Computed values

We ran LDA (VWN) on ordered Mg₀.₅Cd₀.₅O (P4/mmm) (remark: doubtful: it includes the strain energy of another functional's geometry) and found that its energy relative to the composition-weighted average of MgO and CdO in their Fm3̄m forms is 136.2 meV per atom.